First-principles data

With HSE06 on r2SCAN geometries, we obtain for Bi-substituted 4H-SiC (P63mc, dopant concentration 7.6×10²⁰ cm⁻³, 1.56% of C positions) (uncharged dopants in a regular array, each on a hexagonal site next to 4 silicon atoms, r2SCAN lattice as before doping, 3m symmetry at the dopant, SOC ignored) (remark: not checked against measurements; another form is close in energy, and other methods may prefer it; the valence band edge is ill-defined) a theoretical mean energy of the second-lowest Bi p level in the gap (above the valence band edge) of 0.46 eV, a theoretical bottom of the second-lowest Bi p level in the gap (above the valence band edge) of 0.42 eV, a theoretical top of the second-lowest Bi p level in the gap (above the valence band edge) of 0.53 eV, a filling of the second-lowest Bi p level in the gap of 100 % and a share on Bi of the second-lowest Bi p level in the gap of 27 %.